PBEsol+DMFT at 600 K with a fixed double counting, paramagnetic gives Ge1 Mn1 Ti1 (space group P-62m) (double counting: fixed, bands: pbesol, kelvin: 600) a paramagnetic DMFT band gap of 0.0 eV, a long-time μ_loc (DMFT) of 2.11 μ_B and an instantaneous on-site magnetic moment m_inst (DMFT) of 2.77 μ_B. r2SCAN+rVV10 gives Cs1 F6 Na1 Pb1 (space group P312) a cell volume per atom of 20.8 Å³/atom.